Simulation summary

[DFT (r2SCAN)] wurtzite zinc oxide (P6_3mc), oxygen–zinc divacancy, in the q = 0 charge state: average Bader charge of 2 Zn atoms 3.8 Å from the defect center = 1.28 e, q_Bader(O) for one atom 3.8 Å from the defect center = -1.27 e, average Bader charge of 2 Zn atoms 4.0 Å from the defect center = 1.27 e, q_Bader(O) for one atom 4.1 Å from the defect center = -1.27 e
[DFT (r2SCAN)] a-In–Ga–Zn–O with cation ratio In:Ga:Zn = 1:1:4, O atom (bonded to 1 Ga and 3 Zn; 3.84 Å from the defect) at an O vacancy (charge 0; the missing O was bonded to 4 Zn; nearest metals Zn at 1.5 Å, Zn at 1.8 Å, Zn at 1.9 Å, Zn at 3.2 Å and Zn at 3.3 Å) (remark: not checked against measurements; a learned potential made the glass; with the core hole its sign may differ): ΔEB(O 1s, initial state) with respect to the pristine-film O average = 0.09 eV, initial-state O 1s core-level binding energy shift relative to the same atom in the defect-free structure = -0.26 eV
[rev-vdW-DF2//r2SCAN+rVV10] amorphous Al2O3 with 7.2 OH per nm², reaction [C4H12NSi]* + Mo(PhEt)2 → [C4H12NSi]Mo(PhEt)* + PhEt (Mo(PhEt)2 = bis(ethylbenzene)molybdenum) at a full inhibitor layer of bis(dimethylamino)dimethylsilane (bound by SiMe2(NMe2)2 + H* → SiC4H12N* + C2H7N; 1.8 per nm²), less one molecule per cell,, 1.11 nm² cell (remark: not checked against measurements; crowded by its periodic images; from a constrained structure, not a true saddle; one patch of a glass that a learned potential made; the slab has a lower form): activation barrier relative to the adsorbed state = 3.01 eV
[HSE06 ΔSCF on r2SCAN+rVV10 geometries] pristine (-111) facet of m-HfO2, C atom (in C2H6N; bonded to 3 H and N; C-N 1.47 Å) of the adsorbed product of the step SiMe3(NMe2) → SiMe3* + NMe2*, adsorption density 0.76 nm⁻² (remark: not checked against measurements; the product may have lower forms): binding-energy offset of the C 1s XPS peak from that of C bonded to 3 H and one N in gas-phase N-(trimethylsilyl)dimethylamine = -1.13 eV
[LAK on r2SCAN geometries] a-In–Ga–Zn–O with cation ratio In:Ga:Zn = 2:3:1, Zn atom (neighbours O at 1.90, 1.99, 2.00 and 2.11 Å; nearest metal Ga at 2.82 Å; 5.11 Å from the defect) at an O vacancy (charge +1; the missing O was bonded to 1 In, 1 Ga and 1 Zn; nearest metals In at 1.9 Å, Zn at 2.3 Å, Ga at 2.6 Å, In at 3.0 Å and In at 3.2 Å) (remark: not checked against measurements; a learned potential made the glass; the isotropic part lacks core polarization; this form is never the stable one in HSE06): zinc-67 isotropic hyperfine constant = 10.9 MHz, ⁶⁷Zn hyperfine coupling Axx (smallest-magnitude principal value) = 10.4 MHz, intermediate-magnitude principal component of the zinc-67 hyperfine interaction = 10.6 MHz, largest-magnitude principal value of the ⁶⁷Zn hyperfine tensor = 11.8 MHz
[transition-state theory on r2SCAN+rVV10] bare W(110), reaction RuCp2 → C10H9Ru* + H* (by C-H scission; RuCp2 = bis(cyclopentadienyl)ruthenium), 1.13 nm² cell, gas at 10 Pa (remark: this method missed its lab check on sticking probabilities; crowded by its periodic images; the adsorbed molecule has a nearly broken bond; with estimated vibrations): log10 of the site-normalized net reaction rate in s⁻¹ at 150 °C, with competing channels neglected = 4.2, log10 of the site-normalized net reaction rate in s⁻¹ at 250 °C, with competing channels neglected = 4.2, log10 of the site-normalized net reaction rate in s⁻¹ at 350 °C, with competing channels neglected = 4.1, log10 of the site-normalized net reaction rate in s⁻¹ at 450 °C, with competing channels neglected = 4.1
[harmonic transition-state theory on rev-vdW-DF2] CH3* → CH2* + H* on the Si-terminated CoSi2(111) surface (remark: this method missed its lab check on barriers): decadic logarithm of the forward rate coefficient in s⁻¹ at 200 °C = 6.0, decadic logarithm of the forward rate coefficient in s⁻¹ at 300 °C = 7.1, decadic logarithm of the forward rate coefficient in s⁻¹ at 400 °C = 7.9, log₁₀(k_−1/s⁻¹), reverse step, per site with θ = 1 for each reacting adsorbate, T = 300 °C = 9.5
[r2SCAN+rVV10//rev-vdW-DF2] Al(N(CH3)2)3* + TiI4* → Al(N(CH3)2)3I* + TiI3* on the Al-terminated Al3Ti(110) surface (remark: this method puts whole depositions too far uphill; may include the slab's own magnetism): reaction energy E_rxn, non-interacting separate adsorbates = 0.46 eV